DFT results

MgCd2HgTe4 (Cm) by PBEsol => average distance from the Te site to its 4 nearest neighbors 2.809 Å